DFT results

Task: estimate the phonons at Γ and the response to a field (r2SCAN+rVV10) result for Ga4GeSb2Te (I-4, No. 82) (temperature: 600, bands: hse06, carriers: holes, doping: 19).
Answer: zero-frequency dielectric constant ε(0) given to AMSET 16.2 and effective phonon energy for polar optical scattering 25 meV

Q: What does r2SCAN+U with independent particles and r2SCAN+U's gap, where absorption reaches 1 per μm give for Cu3FeNa4O8 (R-3m, No. 166) (remark: by direct transitions alone, 0.66 eV above the indirect gap)?
A: The photon energy at which the absorption coefficient reaches 1 μm⁻¹ is 1.45 eV.

Task: estimate the r²SCAN result for ordered Ba0.5Sr0.5Ga2 (P6/mmm, No. 191).
Answer: volume per atom 27.2 Å³/atom

Task: estimate the r²SCAN result for a (20-21)-oriented CoRu3 surface (P6_3/mmc, No. 194).
Answer: work function 4.95 eV